First-principles data

1T-niobium ditelluride in P3̄m1, #164, free-standing 2D crystal, 1 layer by HISS -> density of states N(E) averaged over approximately E_F ± 0.2 eV 0.601 states/eV per atom
trigonal AlGa₂Pt₂ (112̄0) surface in P3̄m1, #164, 12.7 Å film by rev-vdW-DF2 -> density of states N(E) averaged over approximately E_F ± 0.2 eV 0.308 states/eV per atom
trigonal Al₂Ta₃ZrC₂ (112̄0) surface in P3m1, #156, 4.7 Å film by DFT-r2SCAN -> density of states N(E) averaged over approximately E_F ± 0.2 eV 0.556 states/eV per atom
Mo3Cr in P4/mmm by DFT-PBEsol (remark: doubtful) -> density of states N(E) averaged over approximately E_F ± 0.2 eV 0.609 states/eV per atom
monoclinic Co₃RbO₆ (010) surface in C2/m, #12, 16.8 Å film by DFT-r2SCAN -> density of states N(E) averaged over approximately E_F ± 0.2 eV 0.346 states/eV per atom, spin polarization near the Fermi level -98.75 %, maximum local spin moment 2.051 μB
hexagonal VCaGe₃ (101̄0) surface in P6₃/mmc, #194, 10.6 Å film by HISS -> density of states N(E) averaged over approximately E_F ± 0.2 eV 0.190 states/eV per atom
Heusler GaRu₂Mn (110) surface in Fm3̄m, #225, 4.2 Å film by DFT-PBEsol (remark: not the ground state; doubtful) -> density of states N(E) averaged over approximately E_F ± 0.2 eV 0.916 states/eV per atom
Co4Cu3 in R-3m by DFT-PBEsol -> density of states N(E) averaged over approximately E_F ± 0.2 eV 0.685 states/eV per atom, spin polarization near the Fermi level -52.48 %, polycrystalline shear modulus in the Voigt-Reuss-Hill approximation 90.74 GPa, VRH-averaged elastic modulus E 236.9 GPa, elastic stiffness constant C11 368.7 GPa, elastic stiffness constant C12 143.8 GPa
BaZn2Al in R-3m, (11-20) surface, 6.6 Å film by DFT-HSE06 -> density of states N(E) averaged over approximately E_F ± 0.2 eV 0.375 states/eV per atom
orthorhombic AlNi₂Nd₂ in Immm, #71 by DFT-HSE06 -> density of states N(E) averaged over approximately E_F ± 0.2 eV 0.558 states/eV per atom, spin polarization near the Fermi level 9.11 %, maximum local spin moment 3.072 μB
rhombohedral GaIn₂Sr₄ (101̄1) surface in R3̄m, #166, 4.8 Å film by r²SCAN+D4 -> density of states N(E) averaged over approximately E_F ± 0.2 eV 1.486 states/eV per atom
tetragonal SnLaSe in P4/nmm, #129 by DFT-PBEsol -> density of states N(E) averaged over approximately E_F ± 0.2 eV 0.539 states/eV per atom
cubic vanadium (101̄1) surface in Im3̄m, #229, 10.2 Å film by DFT-r2SCAN -> density of states N(E) averaged over approximately E_F ± 0.2 eV 1.540 states/eV per atom
orthorhombic Rh₂MgSi (001) surface in Cmcm, #63, 7.0 Å film by DFT-HSE06 -> density of states N(E) averaged over approximately E_F ± 0.2 eV 0.341 states/eV per atom
MnFeGe in Pnma, (100) surface, 12.8 Å film by DFT-HSE06 -> density of states N(E) averaged over approximately E_F ± 0.2 eV 0.283 states/eV per atom, spin polarization near the Fermi level 3.78 %, maximum local spin moment 3.978 μB
hcp barium (0001) surface in P6₃/mmc, #194, 7.1 Å film by r²SCAN+D3(BJ) -> density of states N(E) averaged over approximately E_F ± 0.2 eV 2.065 states/eV per atom
tetragonal InAg₂Mg₂ (100) surface in P4/mbm, #127, 11.3 Å film by DFT-PBEsol (remark: doubtful) -> density of states N(E) averaged over approximately E_F ± 0.2 eV 0.334 states/eV per atom
theta-Ga₂Cu (001) surface, 5.8 Å film by DFT-PBEsol -> density of states N(E) averaged over approximately E_F ± 0.2 eV 0.490 states/eV per atom
hexagonal SnCu₃ (112̄0) surface in P6₃/mmc, #194, 13.7 Å film by DFT-HSE06 -> density of states N(E) averaged over approximately E_F ± 0.2 eV 0.258 states/eV per atom
tetragonal Cu₂AuSiS₄ (100) surface in I4̄2m, #121, 8.0 Å film by r²SCAN+SOC -> density of states N(E) averaged over approximately E_F ± 0.2 eV 0.580 states/eV per atom
hexagonal Bi₂PdCa₆ (101̄0) surface in P6̄2m, #189, 14.5 Å film by DFT-HSE06 -> density of states N(E) averaged over approximately E_F ± 0.2 eV 0.416 states/eV per atom
tetragonal ZrYN₂ (110) surface in P4/mmm, #123, 7.0 Å film by DFT-PBEsol -> density of states N(E) averaged over approximately E_F ± 0.2 eV 0.166 states/eV per atom
tetragonal Pt₄CoFe₃ (110) surface in P4/mmm, #123, 3.8 Å film by DFT-r2SCAN -> density of states N(E) averaged over approximately E_F ± 0.2 eV 0.728 states/eV per atom, spin polarization near the Fermi level -69.01 %, maximum local spin moment 3.511 μB
hexagonal SnCdYb (101̄0) surface in P6̄2m, #189, 12.9 Å film by DFT-HSE06 (remark: doubtful) -> density of states N(E) averaged over approximately E_F ± 0.2 eV 0.308 states/eV per atom